Computed values

At the rSCAN level, InAl4P3As2 (Imm2) shows a calculated minimum direct energy gap of 1.930 eV.

According to DFT-PBEsol, NbWRu6Si4 (I4/mmm) (at 4 GPa) has a length of lattice vector a of 4.060 angstrom, a unit-cell edge length c of 18.89 angstrom, a D_calc of 10.62 g/cm3, a mean nearest-neighbor separation of 2.510 angstrom, a d_min(W–first shell) of 2.749 angstrom and a maximum distance from W to its first-shell neighbors of 3.236 angstrom.